Q: What does HSE06 give for orthorhombic HfW3B4 (space group Pmm2) (remark: doubtful: it includes the strain energy of another functional's geometry)?
A: The formation energy is -0.53 eV per atom.

Task: estimate the r2SCAN result for cubic HfAuCuIn (space group F-43m).
Answer: elastic stiffness constant C44 63.54 GPa, Poisson's ratio ν_H in the Hill approximation 0.384, longitudinal wave velocity of the polycrystalline aggregate 3.811 km/s, transverse acoustic velocity v_T in polycrystalline form 1.653 km/s and Debye temperature (elastic) 213.4 K

Q: What does PET-OMat-S (machine-learned potential) give for orthorhombic ScGaAl2N4 (space group Pmm2)?
A: The bulk modulus is 167 GPa.

Task: estimate the LDA result for L12 TiPt3.
Answer: average v_F 2.361 10⁵ m/s

Q: What does PBEsol give for cubic SrPdF6 (space group Fm-3m) (biaxially strained by +3% in the (001) plane)?
A: The strain energy per atom is 13.06 meV per atom and the mean in-plane normal stress in the tension-positive convention is 3.173 GPa.

Q: What does LDA give for open-framework Si (Si24) (biaxially strained by +0.5% in the (010) plane) (remark: without LO-TO splitting)?
A: The maximum zone-center phonon frequency (no LO-TO splitting) is 529 cm^-1.
Experiment gives unstrained Si (Fd-3m) a highest zone-centre phonon of 523 cm⁻¹ (298 K, Raman scattering).

Task: estimate the r2SCAN result for MgHf2In (space group Fm-3m).
Answer: density of electronic states g(E) within roughly 0.2 eV on either side of the Fermi level 0.704 states/eV per atom and average v_F 3.741 10⁵ m/s

Task: estimate the r2SCAN result for rhombohedral Cd3HgSb4As4 (space group R3m) (+4.5% equibiaxial strain in (0001), other strain components zero).
Answer: mean nearest-neighbor separation 2.875 Å, shortest Cd–neighbor distance in the first coordination shell 3.024 Å and maximum distance from Cd to its first-shell neighbors 3.365 Å

Q: What does r2SCAN give for monoclinic TlNbO4 (space group P2/c)?
A: The average electron effective mass is 0.88 mₑ.

Task: estimate the HSE06+BSE result for montroydite (HgO) (+2.25% [100]/[001] shear strain).
Answer: electron–hole binding energy of the lowest direct excitonic state 0.527 eV

Task: estimate the SCAN result for KIrS2 (space group R3m) (+1.5% uniaxial strain along [0001]).
Answer: computed band gap 1.55 eV

Q: What does PBEsol give for tetragonal TiTa2Al2 (space group P4/mbm) (remark: without LO-TO splitting)?
A: The maximum zone-center phonon frequency (no LO-TO splitting) is 476 cm^-1.

Q: What does PBEsol give for rhombohedral Au3Cu2Sn (space group R32)?
A: The ρλ figure of merit for c-axis transport is 10.63 10⁻¹⁶ Ω m².

Task: estimate the r²SCAN+SOC result for orthorhombic WPt (space group Pmma).
Answer: density of electronic states g(E) within roughly 0.2 eV on either side of the Fermi level 0.586 states/eV per atom and average v_F 4.087 10⁵ m/s

Q: What does MACE-MPA-0 (machine-learned potential) give for monoclinic KNa2PO3S (space group Cm) (-1.5% equibiaxial strain in (001), other strain components zero)?
A: The strain energy per atom is 1.841 meV per atom and the mean in-plane normal stress in the tension-positive convention is -1.184 GPa.

Task: estimate the HISS+SOC result for rhombohedral NaLiSn2Br6 (space group R3).
Answer: min. optical phonon freq. at Γ (imag. as negative) 34.73 cm^-1